DFT results

1. Sr₆Mn₃RuO₁₄ (#38): r2SCAN+U largest spin moment within a sphere 2.93 μB
2. KHSi2O5 (Pnma): r2SCAN mean Bader basin volume (K) 21.1 Å³, mean Bader basin volume (H) 1.2 Å³, mean Bader basin volume (Si) 2.8 Å³, mean Bader basin volume (O) 18.4 Å³
3. Pt₂Te₂Se (#166): r2SCAN+rVV10 plasma frequency 3.43 eV, rms Fermi velocity 6.21 ×10⁵ m/s, resistivity times mean free path 27.1 ×10⁻¹⁶ Ω m², lowest plasma frequency 2.30 eV, highest plasma frequency 3.87 eV, resistivity times mean free path along best axis 21.5 ×10⁻¹⁶ Ω m²
4. BaLaPt₈B₂ (#191): r2SCAN resistivity times mean free path along worst axis 43.4 ×10⁻¹⁶ Ω m²
5. MgPt₅Ge (#123): r2SCAN unscreened plasma energy of free electrons 5.23 eV, least unscreened plasma energy over polarisations 5.00 eV, plasmonic quality −ε1/ε2 at 633 nm 0.11, sunlight absorbed by an opaque piece 36 %, daylight through a 10 nm film 15 %, mean interband ε2 from 800 to 2500 nm 34
6. Rb₃CeSc₃Se₈ (#166): r2SCAN+rVV10 energy of formation -1.86 eV/atom
7. Bi₂MnPd₃O₈ (#2): r2SCAN+U quadrupole coupling size (Mn) 16.7 MHz, highest NQR line (Mn) 4.90 MHz
8. Li₂CaPbBr₆ (#146): HSE06 calculated band gap 4.49 eV
9. Sc2PdPt9 (P4/mmm): r2SCAN absorption of a small sphere in water (400 to 700 nm) 12 μm²/μm³, absorption of a small sphere in water (700 to 1350 nm) 4.2 μm²/μm³
10. Pt₃Cu₆Au (#11): r2SCAN states at the Fermi level 0.34 per eV per atom
11. CsRb₃Hg₂Pb₂ (#6): r2SCAN nearest neighbours (Hg–Pb) 2.86 Å, nearest neighbours (Rb–Hg) 3.88 Å, nearest neighbours (Rb–Pb) 3.89 Å, nearest neighbours (Cs–Rb) 3.93 Å
12. BaFe₃As₃ (#11): r2SCAN resistivity times mean free path along worst axis 174 ×10⁻¹⁶ Ω m², spin polarisation of current 39 %